Crystal  Symmetry  Case  Method  Remark  Formation energy at the VBM for charge state 0 [eV]  Formation energy at the VBM for charge state -1 [eV]  ΔH_f (E_F = E_VBM + E_g/2) [eV]
β-silicon nitride  No. 176  B(Si), under the most favourable growth conditions for the dopant, Δμ_B = -1.72 eV and Δμ_Si = -1.6 eV relative to the elemental phases  r²SCAN with HSE06 band edges  not checked against measurements  3.13  4.17  1.28